trivanadium silicide in Fm-3m was studied in PBEsol, where its formation energy from the elements equals -0.35 eV atom⁻¹. When V3Si (Pm-3n) is measured, the formation enthalpy is -36 kcal/mol (298 K).
Within PET-OMAD-S (machine-learned potential), cubic STO in Pm-3m (biaxially strained by -3% in the (111) plane, cell otherwise fixed) is found to have a strain energy of 30.17 meV per atom and an average in-plane stress (tensile positive) of -14.71 GPa.